r²SCAN run on Ca at the bcc Mo Σ3(110) twist grain boundary, solute coverage of one atom per 0.84 nm² (remark: not checked against measurements) finished: surface binding energy of the solute relative to a substitutional site in bulk Mo, negative for binding, at the most stable site on either fracture surface = -3.91 eV
rev-vdW-DF2 run on SiO₂(0001) (α-quartz, 9.7 geminal SiOH/nm²), ordered monolayer of the silanetriol C11H27NO3Si (O-H* + R-Si(OH)3 → O-Si(OH)2R* + H2O, R = 11-aminoundecyl), Γ = 4.87 molecules nm⁻², 1/cell (remark: the silanes aren't cross-linked; includes a rearrangement of the surface) finished: total number of gauche linkages in the tails = 0 per cell, average number of bonds between adsorbate and surface, Nb = 1 per molecule, length of the bond between the molecule's silicon atom and the surface oxygen atom = 1.63 Å